With harmonic transition-state theory on optB88-vdW//rev-vdW-DF2, we obtain for the Langmuir–Hinshelwood step cyclo[C(CHCH)CHCHCHCHCH](a) + O(a) → cyclo[C(CHCH)CCHCHCHCH](a) + OH(a) over Mo(321) (remark: the same calculation in rev-vdW-DF2 missed its lab check on barriers; the barrier may be too low, as DFT didn't follow the whole path) a base-10 logarithm of the per-site reverse rate constant in s⁻¹ at 300 °C and unit coverages of 6.7.
With harmonic transition-state theory on RPBE//rev-vdW-DF2, we obtain for the formation of CHCHC* and C* from CCHCHC* on the Si/Ti termination of C54-TiSi2(131) (cell axes ordered a < b < c) (remark: the surface itself rearranges; the saddle has no imaginary mode on a rigid slab; the barrier may be too low, as DFT didn't follow the whole path) a base-10 logarithm of the per-site reverse rate constant in s⁻¹ at 300 °C and unit coverages of 2.6.
With harmonic transition-state theory on rev-vdW-DF2, we obtain for the RuH(PF2)2(PF3)2* fragmentation step giving RuH(PF2)(PF3)2* + PF2* on an Ru(0001) slab (remark: this method missed its lab check on barriers; the saddle has no imaginary mode on a rigid slab; the path may not begin at the reactant's pose) a base-10 logarithm of the per-site reverse rate constant in s⁻¹ at 300 °C and unit coverages of 9.7.
Calculations on the MoSi2(10-11) surface reaction SiBr3N(CH3)2* → SiBr2N(CH3)2* + Br* (hexagonal crystal structure, Si-terminated slab) with harmonic transition-state theory on optB88-vdW//rev-vdW-DF2 (remark: the same calculation in rev-vdW-DF2 missed its lab check on barriers; the surface itself rearranges; the saddle is mainly another motion than the bond's breaking) yield a base-10 logarithm of the per-site reverse rate constant in s⁻¹ at 300 °C and unit coverages of -3.9.
Calculations on the surface reaction SiH2N(C(CH3)(NCH3))(CH3)(ads) → SiHN(C(CH3)(NCH3))(CH3)(ads) + H(ads) on Rh(111) with harmonic transition-state theory on RPBE//rev-vdW-DF2 (remark: no saddle was found on the path; a reactant or product has no intact minimum) yield a base-10 logarithm of the per-site reverse rate constant in s⁻¹ at 300 °C and unit coverages of 9.1.
With harmonic transition-state theory on r2SCAN+rVV10//rev-vdW-DF2, we obtain for CH3CH(CH3)NCCHNC(CH)CH3(ads) → CH3CH(CH3)NCCHNC(C)CH3(ads) + H(ads) on CoAl(110) with mixed Al/Co termination (remark: the same calculation in rev-vdW-DF2 missed its lab check on barriers; the slab's lower magnetic state isn't used) a base-10 logarithm of the per-site reverse rate constant in s⁻¹ at 300 °C and unit coverages of 5.4.
With harmonic transition-state theory on optB88-vdW//rev-vdW-DF2, we obtain for the reaction SiCl2OCH(CH2N(CH3)2)(CH3)* → dmap* + SiCl2* on Ni/Si-terminated NiSi(010) (axes b < a < c) (dmap: 1-dimethylamino-2-propoxide) (remark: the same calculation in rev-vdW-DF2 missed its lab check on barriers) a base-10 logarithm of the per-site reverse rate constant in s⁻¹ at 300 °C and unit coverages of 6.0.